First-principles data

r2SCAN+rVV10 predicts that Ag2Pb5Cl12 (C2/m) has a nearest neighbours (Ag–Cl) of 2.63 Å and a nearest neighbours (Pb–Cl) of 2.77 Å.
DFT (r2SCAN) predicts that Ba3Pd6Al2 (Im-3m, #229) has a quadrupole coupling size (Pd) of 195 MHz, a highest NQR line (Pd) of 57.7 MHz, a field gradient Vzz (Al) of 4.01 ×10²¹ V/m², a field gradient's asymmetry (Al) of 0.00, a quadrupole coupling size (Al) of 14.2 MHz and a highest NQR line (Al) of 4.26 MHz.
DFT (r2SCAN) predicts that TlScS2 (P63/mmc, #194) has an electron mass (in the ab plane) of 0.98 m_e and an electron mass (along c) of 1.7 m_e.
DFT (r2SCAN) gives LaNiPdGe2 (P4/nmm) a mean Bader basin volume (La) of 20.8 Å³, a mean Bader basin volume (Ni) of 14.8 Å³, a mean Bader basin volume (Pd) of 19.2 Å³ and a mean Bader basin volume (Ge) of 17.9 Å³.